First-principles data

With DFT-PBEsol, we obtain for Ge5SSe2Te2 [P1] a volume of 23.4 Å³ per atom.